formula  system  theory  remark  alloy formation energy referenced to the corresponding Al$_4$Te$_2$SeS and Ga$_4$Te$_2$SeS sheets [meV per atom]
AlGa3Te2SeS  atomically thin sheet  DFT-LDA  doubtful: it includes the strain energy of another functional's geometry  -25.01